| formula | symmetry | method | result | lab value |
|---|---|---|---|---|
| C9H5N | P-1 | HSE06 | calculated Eg 3.79 eV | - |
| chalcopyrite CdGeAs2 | I-42d | r2SCAN+rVV10 shifted to the HSE06 gap | static index of refraction (electronic only) 3.64; high-frequency dielectric constant ε∞ 13.2; real refractive index (589 nm) 4.68; Δn(λ → ∞) 0.109; birefringence at 589 nm 0.144; photon energy hν at the 1 per micron onset of direct absorption 0.76 eV | refractive index 3.55 (chalcopyrite, at 10600 nm), electronic permittivity 12.405 (chalcopyrite, in the basal plane), size of the birefringence 0.09 (chalcopyrite, approximate, ne - no positive) |